Simulation summary

[r2SCAN on a learned potential's geometries] additional C atom in a-Mo2C, average over simulation cells (remark: exchange with the host's own atoms wasn't searched, and may be easier; a learned potential made the glass): mean hop length along the easiest endless path = 1.4 Å